Ga$_{3}$InBP$_{5}$ in R3m by DFT-PBEsol (remark: without LO-TO splitting) → top optical phonon 716 cm-1
Nb$_{4}$CN$_{3}$ in Cmmm by MS0 → calculated band gap 0.00 eV
MnGa2Al6 in P-62m by DFT-PBEsol → calculated band gap 0.00 eV
PtTi$_{2}$S$_{6}$ in P-3m1 by HSE06+D3(BJ) → volume 18.0 Å³/atom
BiIn$_{2}$Au$_{8}$ in P-1 by MACE-MPA-0 (machine-learned potential) (remark: doubtful) → shear modulus (Hill average) 9.99 GPa, Young's modulus (Hill average) 28.83 GPa, Poisson's ratio (Hill average) 0.444, longitudinal speed of sound in a polycrystal 2.598 km/s, transverse speed of sound in a polycrystal 0.828 km/s, elastic Debye temperature 101.9 K
FePdPtAu5 in Pmm2 by DFT (r2SCAN) (remark: not the ground state) → energy of formation 0.02 eV/atom
PtCoMnMg in P-42m, +1% biaxial strain in the (100) plane by hybrid DFT (HSE06) → net moment 1.52 μB/atom
RbK4CuAs2 in R-3m by hybrid DFT (HSE06) → calculated smallest direct gap 1.575 eV, shear modulus (Hill average) 7.19 GPa, Young's modulus (Hill average) 19.05 GPa, elastic constant C11 35.44 GPa, elastic constant C12 13.38 GPa, elastic constant C13 5.56 GPa